formula; space group; case; functional; remark; result
amorphous In-Ga oxide (In:Ga = 1:1); -; "O atom (bonded to 1 In and 2 Ga; 3.51 Å from the defect) at an O vacancy with one H 3.3 Å away (charge -1; as H on metal; the missing O was bonded to 1 In and 2 Ga; the metals nearest to the vacant site are In at 1.5 Å, Ga at 1.7 Å, Ga at 2.7 Å, Ga at 3.5 Å and In at 3.7 Å)"; LAK on r²SCAN geometries; "such values missed their lab check; a learned potential made the glass; metals trap two of the electrons, and in HSE06 such forms are almost never as stable as charge +1"; ¹⁷O C_Q 4.17 MHz
reaction SiH3Cl* → SiH3* + Cl* on Ru/Si-terminated CsCl-type RuSi(110) with 6.2 CO per nm² preadsorbed; -; supercell area of 0.97 nm²; r²SCAN+rVV10//rev-vdW-DF2; "the same calculation in rev-vdW-DF2 missed its lab check on clean surfaces' barriers; the surface itself rearranges"; ETS − E(separately adsorbed products) 0.86 eV
Cl_ad on free-standing puckered single-layer GeSe; -; -; r²SCAN+rVV10; -; thermodynamically stable charge state with the Fermi level at mid-gap -1 e
monoclinic HfO2; P2_1/c, #14; (Zr_Hf–W_Hf) defect complex, charge 0, spin 1, about C1 symmetry, nucleus: O with 1 W at 2.13 Å and 3 Hf at 2.14 to 2.25 Å, 2.13 Å from the atom with the most spin; DFT-HSE06; -; "¹⁷O A-tensor eigenvalue of smallest magnitude 0.41 MHz; principal component of A(¹⁷O) with the second-largest magnitude 4.25 MHz; ¹⁷O principal hyperfine coupling constant (largest in magnitude) -5.55 MHz; core-polarisation term of the isotropic ¹⁷O HFCC 1.31 MHz"
clean (0001) surface of cobalt; -; "surface Co atom (bonded to 9 Co, and to Al of the adsorbate; 0.2 Å below the adsorbate-free surface's top heavy atom) beside intact adsorbed AlCl3, areal coverage of 1.19 per square nanometer"; r²SCAN ΔSCF on r²SCAN+rVV10 geometries; "its lab check passed, but had no case like this; its calibration, in a metal, may not carry over; at best metastable, as a reacted form is lower; about the mean of a spin-split line"; Co 2p3/2 BE (vs. EF, one-point calibration to experiment) 778.32 eV
bare Ir(111); -; ordered monolayer of the phosphonic acid C11H23O3P (R-PO(OH)2 → RPO3H* + ½ H2, R = undec-10-enyl), 4.49 molecules per nm², 2 per cell; rev-vdW-DF2; "this kind of calculation missed its lab check; such changes were mostly too negative"; work function shift relative to the uncoated surface -2.37 eV
SiO2(101) surface in the α-cristobalite phase with a silanol number of 4.9 OH/nm² (single silanols); -; etch step (*O)3SiCl + H2O(g) → (*O)2SiCl(OH) + *OH (H2O breaking the Si-O back bond), cell area 1.63 nm²; HSE06-D3(BJ)//r²SCAN+rVV10; "r2SCAN+rVV10 missed its lab check on barriers; a higher saddle may lie on the way"; barrier height ΔE‡ above the adsorbed pre-reaction complex 1.89 eV
InAlP2; P-4m2; interstitial Cl; r²SCAN with HSE06 band edges; "a lower state may be missing; a charge may not be stable"; "(0/+) charge transition level above the VBM 1.23 eV; (0/+) charge transition level below the CBM 1.03 eV; (-/0) charge transition level above the VBM 1.44 eV; (-/0) charge transition level below the CBM 0.82 eV"
GaP; -; Sn_P center, charge +1, spin 1, about C3v symmetry, nucleus: P with 4 Ga at 2.32 to 2.37 Å, 3.99 Å from the atom with the most spin, mean of 3 alike; PBEsol on HSE06 geometries; the ground state is unsure; integrated spin magnetization in the atom's Voronoi volume 0.025 electrons
bare monoclinic ZrO2(-111); -; Cl atom (bonded to Cl) of intact adsorbed Cl2, coverage 0.75 per nm²; PBEsol ΔSCF on r²SCAN+rVV10 geometries; "not checked against measurements; at best metastable, as a reacted form is lower; less sure, as electrons probably drifted into a level that the hole pulls down"; Cl 2p3/2 binding energy shift relative to Cl bonded to Cl in gas-phase Cl2 -3.02 eV
hexagonal MoC; P-6m2, #187; one F atom captured by the Mo monovacancy, F at Mo vacancy, 5 Mo and 4 C neighbours, host C displaced off lattice sites, vacancy formation included, F2 gas and elemental Mo references; RPBE on rescaled r²SCAN geometries; not checked against measurements; "solution energy without ZPE correction 4.50 eV; solution energy including r2SCAN zero-point energy 4.53 eV"
polar orthorhombic (Pca21) Hf0.25Zr0.75O2 with Gd on 6.25% of the cation sites and compensating vacancies on 1.56% of the O sites; -; zero external stress, single Zr23Hf7Gd2O63 SQS cell, lowest-lying free (unconstrained) switching path found, 32-f.u. cell; DFT-PBEsol; not checked against measurements; polarization switching barrier 31.9 meV per formula unit